Simulation summary

Q: What does r²SCAN+rVV10//rev-vdW-DF2 give for CHOH on rhodium(111) with a Me-amd precoverage of 2.5 per nm² (1.57 nm² cell, Me-amd: N,N'-dimethylacetamidinate) (remark: the same calculation in rev-vdW-DF2 missed its lab check on clean surfaces; the slab's lower magnetic state isn't used)?
A: The ΔEf (vs. CH4(g), H2O(g), H2(g)) is 1.20 eV.

Q: What does r²SCAN+rVV10//rev-vdW-DF2 give for adsorbed O atom on CH3-precovered Ru(0001), CH3 precoverage 5.9 × 10¹⁴ cm⁻² (slab area 1.02 × 10⁻¹⁴ cm² per cell) (remark: the same calculation in rev-vdW-DF2 missed its lab check on clean surfaces)?
A: The formation energy relative to H2O(g) and H2(g) is -0.36 eV and the ΔE_ads relative to the clean surface (positive = weaker adsorption) is 0.36 eV.

Task: estimate the RPBE//rev-vdW-DF2 result for O atom adsorbed on Mo(321) at a Br precoverage of 6.3 nm⁻² (slab area 1.11 × 10⁻¹⁴ cm² per cell) (remark: the same calculation in rev-vdW-DF2 missed its lab check on clean surfaces).
Answer: formation energy relative to H2O(g) and H2(g) -0.96 eV and ΔE_ads relative to the clean surface (positive = weaker adsorption) 0.46 eV

Task: estimate the RPBE//rev-vdW-DF2 result for Ir(100) with adsorbed SiH (remark: the same calculation in rev-vdW-DF2 missed its lab check).
Answer: formation energy relative to SiH4(g) and H2(g) -2.58 eV

Task: estimate the HSE06 result for the Si vacancy near the interface of a SiO2 layer on 4H-SiC(1-100) (1.9 Å into the 4H-SiC from interface 1, at a site bonded to 4 C, Fermi level at the VBM of 4H-SiC, against Si) (remark: one site in one model; not checked against measurements).
Answer: formation energy of the defect with charge q = -1 9.33 eV, formation energy of the defect with charge q = -2 11.77 eV, formation energy of the defect with charge q = -3 14.80 eV and formation energy of the defect with charge q = -4 18.47 eV